Simulation summary

Crystal, Space group, System, Method, Total magnetization of the cell [Bohr magnetons], Maximum atom-resolved spin moment [Bohr magnetons]
Nb4Pt5Sn5, P1, "Zn substituting for Pt (7-fold site), 1 in 10", DFT-r2SCAN, 2, 0.568
Ni₅Ba₆O₁₅, No. 155, "Au_Ni center (site 2 of 3), substitution level 1/5", DFT-r2SCAN, 3.001, 1.607
Cs6Fe2O5, Cm, "Cr substituting for Fe (site 1 of 2), 1 in 4", MGGAC, 1.993, 3.472
Al₂Cu₂S₃Te, No. 5, "As_Te center, substitution level 1/4", DFT-r2SCAN, 0.938, 0.167